First-principles data

Formula; Space group; Theory; Remark; Heat of formation [eV per atom]
MgYCu4; F-43m; DFT-HSE06; -; -0.23
A15 Ti3Au; -; r²SCAN-L; -; -0.31
ordered In0.2Al0.8Sb0.6As0.4; I-4m2, No. 119; PET-OMAD-S (machine-learned potential); -; -0.18
Cs2AgNbSe4; Fddd; rev-vdW-DF2; -; -0.96
BaIn2Sb; P4mm; DFT-r2SCAN; -; -0.64
CoPdNi2N; P4/mmm, No. 123; MS0; "not the ground state; doubtful: it includes the strain energy of another functional's geometry"; 0.01
Ba4AuGa; P4/mmm, No. 123; DFT-PBEsol; -; -0.37
SrGe4Se2S3; Immm, No. 71; r²SCAN+rVV10+SOC; -; -0.58
In7AlAs8; F-43m; DFT-r2SCAN; -; -0.41
SrPtWO6; P312; DFT (LDA); -; -2.16
Ti2PtAl3; Cmmm, No. 65; DFT-r2SCAN; -; -0.72
ordered Ta0.5Nb0.5W0.5Mo0.5; F-43m, No. 216; MS2; -; -0.10
CsTl2BiF6; R3, No. 146; DFT-r2SCAN; -; -2.38
TaMo; Imma; r²SCAN+SOC; -; -0.20
Ca3BPO3; P6_3/mmc, No. 194; PBEsol+D3(BJ); -; -2.61
ordered In0.2Al0.8P; R3m, No. 160; SOGGA; -; -0.40
ordered Hg0.2Cd0.6Zn0.2Te; R3m, No. 160; PET-OMat-S (machine-learned potential); -; -0.39
Ba8PdPtP2; C2/m, No. 12; DFT-r2SCAN; -; -0.78
Sc4ZrC4; I4/m, No. 87; DFT-PBEsol; -; -0.47
MgHfIrGa; F-43m, No. 216; DFT-r2SCAN; -; -0.59
TlCuHfSe3; Cmcm, No. 63; PET-OMat-S (machine-learned potential); -; -0.86
CaPbS2; C2/m, No. 12; DFT-PBEsol; -; -1.37
CaB2TiO6; R-3c, No. 167; DFT-PBEsol; -; -2.87
RbScGeBr2Cl4; C2; DFT-r2SCAN; -; -1.82